DFT results

Ge1 Ta1 Ti2 (P4/mmm) by DFT-PBEsol → compression modulus 153 GPa
Ta1 W6, (10-10) slab, ≈10-Å-thick layer, film plane {541} in the underlying cubic frame by optB88-vdW → calculated VBM–CBM gap 0.00 eV
Ti6Sn2Pt (P-62m) by HISS → volume 17.7 Å³/atom
C2 Ga1 Nb4 P1 (P-6m2) by DFT-PBEsol → lowest ω$_{opt}$(Γ) (< 0 if imaginary) 106.8 1/cm